Compound & Space group & Theory & Result \\
\hline
trigonal CrNiTlCl$_{6}$ & P312 & r²SCAN+U+rVV10 & nearest neighbours (Cr–Cl) 2.36 Å; nearest neighbours (Ni–Cl) 2.40 Å; nearest neighbours (Tl–Cl) 3.14 Å \\
monoclinic Sr$_{17}$Ba & C2/m & r²SCAN & mean Bader basin volume (Ba) 53.5 Å³; mean Bader basin volume (Sr) 54.5 Å³ \\
La5GeSe4 & I4/m & r²SCAN+rVV10 & band centre from the Fermi level (filled shells, Ge 4p) -1.65 eV; electrons per atom (filled shells, Se 4p) 4.5; band centre from the Fermi level (filled shells, Se 4p) -4.30 eV \\
BaFeRhO6 & P312 & HSE & sizes of the largest moments within atomic spheres (Fe) 2.70 μB; sizes of the largest moments within atomic spheres (Rh) 0.94 μB; sizes of the largest moments within atomic spheres (O) 0.11 μB \\
Ba2Au4InSn3 & P-4m2 & r²SCAN & theoretical band gap 0.00 eV \\
tetragonal Pt$_{2}$CoTi & P4/mmm & r²SCAN & formation energy -0.76 eV/atom \\
tetragonal BiGa$_{2}$Pd$_{9}$ & P4/mmm & r²SCAN & volume 15.5 Å³/atom \\
Ag2ZnSiO4 & Pc & r²SCAN & bulk modulus 113 GPa \\